Formula  Space group  System  Theory  Bader charge of As (ground state) [e]
quartz (SiO2)  P3_221  (As_Si–H_i) defect complex, charge 0, atom: As with 3 O at 1.77 to 1.79 Å, part of the defect  r2SCAN  1.79